DFT results

ωB97X-D3(BJ) run on gas-phase ligand exchange between Ga(C2H5)3 and Ga(CH3)3 to form Ga(C2H5)2(CH3) and Ga(C2H5)(CH3)2 finished: length of the reacting Ga–C bond in the first reactant = 1.98 Å, Mayer bond index for the Ga-C bond that reacts in the first reactant = 1.01, Hirshfeld charge of Ga in the first reactant = 0.50 e, length of the reacting Ga–C bond in the second reactant = 1.97 Å, Ga–C Mayer bond order in the second reactant (reacting bond) = 1.03, q_Hirshfeld(Ga) in reactant 2 = 0.52 e
HSE06 on r²SCAN geometries run on diamond (Fd-3m structure) in which arsenic substitutes for 1.56% of the carbon atoms (2.8×10²¹ impurities per cubic centimeter), neutral dopants in a periodic supercell, undoped r2SCAN lattice parameters, without SOC (remark: this method missed its lab check; the Fermi level is uncertain) finished: Fermi energy E_F above the valence-band maximum (VBM) = 5.429 eV
optB88-vdW on rev-vdW-DF2 geometries run on bare MgO(100) surface, ordered monolayer of the phosphonic acid C10H6F17O3P (R-PO(OH)2 → RPO3H* + H*, R = 1H,1H,2H,2H-perfluorodecyl, H* on a surface anion), 2-molecule cell, 3.79 molecules/nm² (remark: this kind of calculation missed its lab check; such changes were mostly too negative; protons moved, so the layer isn't quite the equation's product; the molecules pull a cation off the surface, and may etch it) finished: coating-induced work function change Δφ from the vacuum level shift under flat-band conditions = 1.61 eV
LAK on r²SCAN geometries run on SiGe (F-43m) with S on 6.25% of the Ge sites (1.5×10²¹ cm⁻³), ordered alloy, periodic array of neutral dopants, at the undoped r2SCAN lattice, no spin-orbit coupling (remark: not checked against measurements; its carriers are neither clearly free nor bound) finished: theoretical mean in-gap impurity-band position ⟨E_IB⟩ − E_VBM = 1.10 eV, theoretical energy of the in-gap impurity band bottom with respect to the valence band edge = 0.67 eV, theoretical upper edge of the in-gap impurity band relative to the VBM = 1.29 eV, occupancy of the in-gap impurity band = 98 %, weight of the in-gap impurity states on the S site = 15 %, contribution of the atoms neighboring S to the in-gap impurity band = 38 %
r²SCAN-D4/SMD//B3LYP-D4 run on aqueous cleavage of the Si-O bond of SiF3-OAl(OH)3⁻ (a cluster model of a silicate of Al) by HF with H3O⁺, associative mechanism, 3 additional explicit waters, preformed etchant complex at 1 mol/L (remark: this method missed its lab check; in ωB97M-V/SMD it lies below a neighboring minimum, so is no barrier from that side; includes the metal's uptake of water; the metal may hold too few waters; forms with a further bridge, which can be much lower, were left out) finished: ΔG(TS4) vs. separated reactants (H transfer, 25 °C) = -50.5 kJ mol⁻¹
r²SCAN on HSE06 geometries run on 4H-SiC (space group P63mc), Be on Si's site next to interstitial F, 4H polytype, charge 0, spin 1/2, on the hexagonal site of Si, about Cs symmetry, nucleus: Si with 4 C at 1.85 to 1.91 Å, 1.85 Å from the atom with the most spin, mean of 2 alike finished: net spin within the atom's Voronoi cell = 0.001 electrons
ωB97M-V/SMD//B3LYP-D4 run on In–O bond rupture by aqueous HCl attack on indium silicate modeled as the [In(OH)3–OSi(OH)3]⁻ cluster, via initial addition of the incoming ligand to the metal, 1 M etchant as a preformed complex, 3 added explicit waters (remark: this method missed its lab check; the metal has fewer neighbors than in many solids, so may react far more easily than its film; the metal may hold too few waters; ωB97M-V's barriers on metals are below measured ones; forms with a further bridge, which can be much lower, were left out) finished: continuum solvation correction ΔΔG_solv to the free-energy barrier at 25 °C = 4.5 kJ mol⁻¹, ΔZPE term of the free-energy barrier ΔG‡ at 25 °C = -20.4 kJ mol⁻¹, thermal correction to ΔH‡ at 25 °C (ZPE not included) = -3.4 kJ mol⁻¹, entropic component of the activation free energy (−TΔS, 25 °C) = 6.9 kJ mol⁻¹
r²SCAN+rVV10 run on shorted FeCAP made of (001)-oriented Pca21 Hf0.5Zr0.5O2 and (111)-oriented, tantalum-terminated TaN electrodes, 8 cation planes thick, ordered alloy, rock-salt TaN strained to fit the film, abrupt single-domain model, polarization counted from cubic fluorite, with 1/2 F added for each outermost cation at its top interface, polarized away from the top interface, at the interface that the polarization points away from (remark: not checked against measurements; an electrode reconstructed; the film reconstructed here) finished: areal density of contacts between oxygen in the film and tantalum in the electrode = 20.2 per nm², smallest interatomic separation between film-side O and electrode-side Ta = 1.94 Å, mean contact distance between the film's oxygen and the electrode's tantalum atoms = 2.21 Å, areal density of contacts between fluorine in the film and tantalum in the electrode = 5.0 per nm², smallest interatomic separation between film-side F and electrode-side Ta = 2.09 Å, mean contact distance between the film's fluorine and the electrode's tantalum atoms = 2.16 Å